DFT results

We ran r2SCAN+rVV10 on RbLaNb6Cl18 (R3) and found that its abs(C_Q) for La is 5.77 MHz and its highest ν_NQR(La) is 1.24 MHz.
When cubic YPt4Ag (F-43m) is calculated with r2SCAN, the real part of the relative permittivity at 633 nm is -2.4 and the imaginary part of the dielectric constant at a wavelength of 633 nm is 19.
We ran r2SCAN on trigonal Nb10Ga6N (P-31m) and found that its real part of the relative permittivity at 633 nm is 0.84 and its imaginary part of the dielectric constant at a wavelength of 633 nm is 28.
We ran r2SCAN on LaMn4Ge6 (Cm) and found that its plasma frequency is 1.55 eV, its root-mean-square Fermi velocity is 2.22 ×10⁵ m/s, its figure of merit ρ_0λ is 50.9 ×10⁻¹⁶ Ω m², its smallest principal plasma frequency is 1.29 eV, its maximum plasma energy ħω_p is 1.71 eV and its ρ × λ (best axis) is 42.5 ×10⁻¹⁶ Ω m².